First-principles data

compound & case & method & remark & initial-state O 1s binding energy relative to the average for oxygen in the defect-free film [eV] & initial-state O 1s core-level binding energy shift relative to the same atom in the defect-free structure [eV] \\
\hline
amorphous InGaZnO4 of low density (5.53 g/cm³) & O atom (bonded to 3 In and 1 Ga; 3.37 Å from the defect) at an O vacancy (charge 0; the missing O was bonded to 3 In and 1 Ga; nearest metals In at 1.5 Å, Ga at 1.8 Å, In at 2.6 Å, In at 2.7 Å and Ga at 3.2 Å) & DFT-r2SCAN & not checked against measurements; a learned potential made the glass; includes a lasting rearrangement of the glass; with the core hole its sign may differ & 0.07 & 0.11 \\